Simulation summary

When Ru(cymene)(chd) adsorbed on Ru(10-15) precovered with 5.9 O per nm² (1.69 nm² cell, chd: 1,3-cyclohexadiene, cymene: p-cymene) is calculated with optB88-vdW//rev-vdW-DF2 (remark: the same calculation in rev-vdW-DF2 missed its lab check on clean surfaces; the layer rearranges into a higher form than its reference, and a lower one may exist; an adsorbed state may be short-lived; it may split as it lands; the search may have missed a lower arrangement of the layer), the adsorption energy (negative if bound) is -2.84 eV and the change in adsorption energy from the clean surface (positive if weaker) is 2.66 eV. We ran ωB97M-V//ωB97X-D3(BJ) on the gas-phase dissociation SeCl4⁺ (in loosely held pieces) → SeCl3⁺ + Cl (remark: not checked against measurements) and found that its dissociation energy at 0 K is 0.23 eV. When the aqueous transformation of the reactants H$_2$O and In(OH)$_2$(NHInF(OH)(H$_2$O))(H$_2$O) into the products In(OH)$_2$(NH$_2$)(H$_2$O) and InF(OH)$_2$(H$_2$O) (undissociated molecules at 1 mol/L in pure water, no explicit solvent) is calculated with r²SCAN-D4/SMD//B3LYP-D4 (remark: checked against only a few measurements), the Gibbs energy of reaction at 25 °C is 6.8 kJ/mol. When TiF on the N/Ti-terminated (100) surface of TiN is calculated with r²SCAN+rVV10//rev-vdW-DF2 (remark: the same calculation in rev-vdW-DF2 missed its lab check), the formation energy (against Ti(s), HF(g) and H2(g)) is -0.61 eV.